BaCa3Pb8 (space group R32)
functional: r²SCAN+rVV10+SOC
formation energy: -0.3 eV/atom

NbMnTe₄ (space group P2/m, no. 10)
functional: vdW-DF-cx
remark: doubtful: it includes the strain energy of another functional's geometry
formation energy: -0.2 eV/atom

Ba₃Cu₂O₅ (space group Immm, no. 71)
functional: GGA-PBEsol
formation energy: -1.9 eV/atom

Rb₂SnMg₂Te₄ (space group C2/m, no. 12)
functional: r²SCAN+SOC
formation energy: -1.0 eV/atom

aluminum(II) oxide (AlO) (space group I4/mmm, no. 139)
functional: r2SCAN meta-GGA
formation energy: -2.6 eV/atom

Ti₃IrPdIn₃ (space group P6̄, no. 174)
functional: GGA-PBEsol
formation energy: -0.5 eV/atom

Pt₅Zn (space group P4/mmm, no. 123)
functional: HSE06 hybrid DFT
remark: doubtful: it includes the strain energy of another functional's geometry
formation energy: -0.2 eV/atom

Ga₃BP₃Sb (space group P3m1, no. 156)
functional: HSE06 hybrid DFT
formation energy: -0.1 eV/atom

Al₂PSb (space group C2/m, no. 12)
functional: PET-OMat-S (machine-learned potential)
formation energy: -0.1 eV/atom

CsO₄Br (space group I4₁/amd, no. 141)
functional: HSE06 hybrid DFT
formation energy: -0.4 eV/atom

Zr5MoN6 (space group P-6m2)
functional: SevenNet-l3i5 (machine-learned potential)
formation energy: -1.4 eV/atom

HfAuZnIn (space group F4̄3m, no. 216)
functional: SCAN+rVV10
formation energy: -0.3 eV/atom

MnRuCoAl (space group F-43m)
functional: GGA-PBEsol
formation energy: -0.3 eV/atom

Sc2ZrN2 (space group Immm)
functional: PET-OMat-S (machine-learned potential)
formation energy: -1.6 eV/atom

MgCd₃S₂Se₂ (space group R3m, no. 160)
functional: GGA-PBEsol
formation energy: -0.7 eV/atom

HfWB₂ (space group Amm2, no. 38)
functional: optB88-vdW
formation energy: -0.6 eV/atom

TaWSSe3 (space group P3m1)
functional: HSE06+D3(BJ)
formation energy: -0.9 eV/atom

Ba4Ag3AuSb4 (space group C2)
functional: MS-PBEl
remark: doubtful: it includes the strain energy of another functional's geometry
formation energy: -0.9 eV/atom

InAlAsSb (space group R3m)
functional: rev-vdW-DF2
remark: doubtful: it includes the strain energy of another functional's geometry
formation energy: -0.2 eV/atom

I₄BrCl (space group P1, no. 1)
functional: r2SCAN meta-GGA
remark: doubtful: it includes the strain energy of another functional's geometry
formation energy: -0.3 eV/atom

CsGaC₂S₆ (space group R3̄, no. 148)
functional: WC
remark: doubtful: it includes the strain energy of another functional's geometry
formation energy: -0.2 eV/atom

CdHg₂ZnTe₂S₂ (space group Amm2, no. 38)
functional: vdW-DF3-opt2
remark: doubtful: it includes the strain energy of another functional's geometry
formation energy: -0.3 eV/atom

K₂CaSn₂S₄ (space group C2/m, no. 12)
functional: r2SCAN meta-GGA
formation energy: -1.3 eV/atom

Cs₃Li₂I₅ (space group Imm2, no. 44)
functional: r2SCAN meta-GGA
formation energy: -1.7 eV/atom

Na₄ZnSb₂ (space group R3̄m, no. 166)
functional: PET-OMAD-S (machine-learned potential)
formation energy: -0.3 eV/atom

Ti₂NbSi₃ (space group P6̄m2, no. 187)
functional: HSE06 hybrid DFT
remark: doubtful: it includes the strain energy of another functional's geometry
formation energy: -0.5 eV/atom

CdAlSbSe (space group R3m, no. 160)
functional: r2SCAN meta-GGA
formation energy: -0.5 eV/atom

A15 V₃Pd
functional: rev-vdW-DF2
formation energy: -0.1 eV/atom

GaP (space group P42/mnm)
functional: HSE06 hybrid DFT
remark: doubtful: it includes the strain energy of another functional's geometry
formation energy: -0.4 eV/atom
expt.: GaP (sphalerite, F-43m): formation enthalpy -24.8 kcal/mol (298 K, from cell with red phosphorus, emf)

Ga4AlAsSb4 (space group R3m)
functional: HSE06 hybrid DFT
formation energy: -0.3 eV/atom

GaSBr (space group Pmn2₁, no. 31)
functional: r²SCAN+D4
formation energy: -1.0 eV/atom

digallium tetraiodide (GaI₂) (space group C2/m, no. 12)
functional: PET-OMat-S+D3(BJ) (machine-learned potential)
formation energy: -0.7 eV/atom